DFT results

We ran r2SCAN meta-GGA on Cl at the (10-12)[1-210] symmetric tilt grain boundary of hcp Ru (Ru-site substitution, d = 2.2 Å from the GB plane, GB area per solute 0.69 nm²) (remark: this method missed its lab check) and found that its dopant or impurity segregation energy, bulk Ru substitutional site as zero (negative if trapped) is -0.42 eV.